DFT results

With HSE06 ΔSCF on r²SCAN+rVV10 geometries, we obtain for a surface Ti atom (bonded to 5 O, and to Cl of the adsorbate; 0.7 Å below the adsorbate-free surface's top heavy atom) beside reacted SiH2Cl2 (split into ClH2Si (on O and Ti) and Cl (on Ti)) on bare (101) surface of anatase TiO2 (coverage 0.86 per nm²) (remark: its lab check passed, but had no case like this; other products may be lower; less sure, as electrons probably drifted into a level that the hole pulls down; less sure for a transition metal in a compound) a titanium 2p3/2 core-electron binding energy shift (ΔCEBE) from the same level in the substrate of 0.12 eV.